Calculated properties

U2Cs5S4ICl8 [Immm]
functional: r²SCAN+rVV10
nearest neighbours (S–S): 2.06 Å
nearest neighbours (U–Cl): 2.67 Å
nearest neighbours (Cs–Cl): 3.43 Å
nearest neighbours (Cs–I): 3.71 Å

Ge3O4 [P4_2/mbc]
functional: r2SCAN meta-GGA
nearest neighbours (Ge–O): 1.90 Å

MnK2Po2 [Ibam]
functional: r²SCAN+rVV10
nearest neighbours (Mn–Po): 2.82 Å
nearest neighbours (K–Po): 3.58 Å

Bi3Au5Ba2 [Ibam]
functional: r²SCAN+rVV10
nearest neighbours (Au–Bi): 2.74 Å
nearest neighbours (Au–Au): 2.80 Å
nearest neighbours (Ba–Au): 3.58 Å

UAg3I2Br6 [C2/m]
functional: r²SCAN+U
nearest neighbours (U–Br): 2.70 Å
nearest neighbours (Ag–I): 2.78 Å

ZnIr2Rh6 [C2/m]
functional: r2SCAN meta-GGA
nearest neighbours (Rh–Ir): 2.66 Å
nearest neighbours (Rh–Zn): 2.66 Å

Co3La4 [R-3m]
functional: r2SCAN meta-GGA
nearest neighbours (La–Co): 3.04 Å

Al3AuNi2 [P4/mmm]
functional: r2SCAN meta-GGA
nearest neighbours (Ni–Al): 2.48 Å
nearest neighbours (Au–Al): 2.78 Å

AgCu4Pd7 [C2/m]
functional: r2SCAN meta-GGA
nearest neighbours (Pd–Cu): 2.65 Å
nearest neighbours (Pd–Pd): 2.66 Å
nearest neighbours (Pd–Ag): 2.72 Å

AlCr2VB4 [Pmmm]
functional: r2SCAN meta-GGA
nearest neighbours (B–B): 1.73 Å
nearest neighbours (Cr–B): 2.16 Å
nearest neighbours (Al–B): 2.25 Å
nearest neighbours (V–B): 2.27 Å

AlPt9Ti2 [P4/mmm]
functional: r2SCAN meta-GGA
nearest neighbours (Ti–Pt): 2.73 Å
nearest neighbours (Pt–Pt): 2.75 Å
nearest neighbours (Pt–Al): 2.77 Å

UBi2Tl3Te6 [C2/m]
functional: r²SCAN+rVV10
nearest neighbours (Bi–Te): 3.15 Å
nearest neighbours (U–Te): 3.17 Å
nearest neighbours (Tl–Te): 3.41 Å

V3P4S12 [C2]
functional: r²SCAN+rVV10
nearest neighbours (P–S): 2.01 Å
nearest neighbours (V–S): 2.35 Å

Ga3Al2 [Fdd2]
functional: r2SCAN meta-GGA
nearest neighbours (Ga–Al): 2.68 Å

C16H8Br2O4 [C2/c]
functional: r²SCAN+rVV10
nearest neighbours (C–H): 1.08 Å
nearest neighbours (C–C): 1.36 Å
nearest neighbours (C–O): 1.36 Å
nearest neighbours (C–Br): 1.87 Å

Ca3MgGa [Pm-3m]
functional: r2SCAN meta-GGA
nearest neighbours (Ca–Ga): 3.24 Å
nearest neighbours (Ca–Mg): 3.42 Å
nearest neighbours (Ca–Ca): 3.52 Å